First-principles data

Compound; Symmetry; System; Method; Density of states within about 0.4 eV of the Fermi level [states/eV per atom]
NbPtGe; P-6m2; neutral Ge_Nb defect, supercell of 36 atoms; rev-vdW-DF2; 0.617
MoNi9Al2; P4/mmm; -; HSE03; 0.401
Ca3Sc2HfAs6; C2/m; neutral Hf_As defect (site 2 of 2), supercell of 36 atoms; r²SCAN; 0.215
PdAuSnBi; P3m1; neutral Au_Pd defect, supercell of 36 atoms; r²SCAN; 0.421
A15 V3Pd; -; Rh_Pd defect, substituted fraction x = 1/8; GGA-PBEsol; 1.298
PtPbAsO6; P312; neutral Pt_i defect, supercell of 27 atoms; r²SCAN; 0.241
Rh3InPbS2; R-3m; neutral Rh_S defect, supercell of 28 atoms; AM05; 0.449
half-Heusler ZrNiBi; -; Pt_Ni defect, substituted fraction x = 1/8; AM05; 0.709